We ran DFT (PBEsol) on the Au8Ag (110) surface (I4/mmm) (18.3 Å film) and found that its surface formation energy is 1.1 J m-2.
When the (100) surface of Ti2Nb3Ru5 (C2/m) (12.9 Å film) is calculated with DFT (PBEsol), the surface formation energy is 2.7 J m-2.
We ran HISS on the Pb4CdS5 (100) surface (Immm) (4.1 Å film) (remark: doubtful: it includes the strain energy of another functional's geometry) and found that its surface formation energy is 0.2 J m-2.
When the NiAl5 (110) surface (P4/mmm) (9.9 Å film) is calculated with r2SCAN meta-GGA, the surface formation energy is 1.3 J m-2.
When the Sc2Pt4AlGe (010) surface (Amm2) (7.0 Å film) is calculated with r2SCAN+SOC (remark: doubtful: it includes the strain energy of another functional's geometry), the surface formation energy is 1.7 J m-2.
When the ScAu2Zn2Ga (11-20) surface (P-3m1) (6.7 Å film) is calculated with SevenNet-l3i5 (machine-learned potential), the surface formation energy is 0.7 J m-2.
When the (11-20) surface of Ba2AuO2I (R-3m) (8.7 Å film) is calculated with DFT (PBEsol), the surface formation energy is 0.4 J m-2.
We ran HSE06 hybrid DFT on the Ca2MgO3 (001) surface (Immm) (14.6 Å film) and found that its surface formation energy is 1.5 J m-2.
When the (11-20) surface of AgCu3Ni2Sn2 (R-3m) (10.7 Å film) is calculated with MACE-MPA-0 (machine-learned potential), the surface formation energy is 0.9 J m-2.
When the LaIr2B2C (100) surface (I4/mmm) (9.6 Å film) is calculated with DFT (PBEsol), the surface formation energy is 2.2 J m-2.
We ran r2SCAN meta-GGA on the MgGa2 (110) surface (I4/mmm) (4.3 Å film) and found that its surface formation energy is 0.6 J m-2.
We ran DFT (PBEsol) on the (100) surface of YFeSi (P4/nmm) (8.0 Å film) and found that its surface formation energy is 1.9 J m-2.
We ran r2SCAN meta-GGA on the BaFeTeO6 (11-20) surface (P312) (7.6 Å film) and found that its surface formation energy is 0.8 J m-2.
When the ordered Ga0.5Al1.5NP (11-20) surface (P3m1) (5.2 Å film) is calculated with HISS (remark: doubtful: it includes the strain energy of another functional's geometry), the surface formation energy is 0.8 J m-2.
We ran PET-MAD-S 1.6 (machine-learned potential) on the Mg6AuGa (100) surface (I4/mmm) (4.9 Å film) and found that its surface formation energy is 0.7 J m-2.
When the SrTcO3 (100) surface (C2/m) (12.2 Å film) is calculated with r2SCAN+rVV10, the surface formation energy is 0.7 J m-2.